Computed values

## B6P2AsSb3 [P3m1], under biaxial strain of -1.6% in the (10-10) plane
HSE results
cell volume per atom: 14.6 Å3/atom

## Mo3WN2 [Pmm2], under uniaxial strain of +1% in the [001] direction
PET-OMat-S (machine-learned potential) results
cell volume per atom: 12.2 Å3/atom